Computed values

Within HISS + one-dimensional multiphonon theory with HSE06 coupling, a Ta_i center in alpha-Al2O3 (total magnetization (μB): 1 for q = 0, 2 for q = -1, metastable minimum for q = 0) (remark: one charge is never the lowest (negative U); the spin is unsure; one vibration describes it poorly; from an extrapolated curve; such values missed their lab check badly, and real capture can be far faster) is found to have a direct multiphonon capture cross-section at 300 K (electron capture at charge 0) of 9.6e-19 cm².
A Ti_Hf-Li_i pair in monoclinic HfO2 (total spin moment of 0 μB in the +1 charge state and 1 μB in the 0 charge state) was studied in DD-r2SCAN + one-dimensional multiphonon theory with HSE06 coupling (remark: from an extrapolated curve; other routes probably dominate; depends on where the coupling is taken; such values missed their lab check badly, and real capture can be far faster), where its direct multiphonon capture cross-section at 300 K (electron capture at charge +1) equals 9.1e-20 cm².